Simulation summary

crystal; symmetry; method; result
cubic CsNa4Hg3F12; Im-3; r2SCAN meta-GGA; volume per atom 15 Å^3/atom
Co2Fe3P6TeO24; P1; r²SCAN+U; net magnetization 0.1 μ_B/atom
monoclinic Cu2HgSnTeS3; Cm; r2SCAN meta-GGA; "wavelength of the dip in R(λ) 430 nm; R at the reflectance dip 27 %"
monoclinic CaCrSiO5; C2/c; r²SCAN+U; ΔEf -2.9 eV atom⁻¹